Simulation summary

formula; symmetry; case; method; magnetic moment per atom [μ_B/atom]; observed
tetragonal Fe2As; P4/nmm; (100) surface, 3.7 Å film; GGA-PBE; 1.61; -
Ti3Co3Si2Ge; P-6; -; GGA-PBEsol; 0.00; -
Cu2Sb-type MnAlGe; P4/nmm; -; rVV10; 0.57; saturation moment per atom 0.567 μB (Cu2Sb type, spontaneous moment)
Mn2CoZnF8; P2/m; -; GGA-PBEsol; 1.08; -